r2SCAN run on amorphous (Al2O3)0.55(La2O3)0.45 (remark: a learned potential made the glass) finished: static dielectric constant = 16.3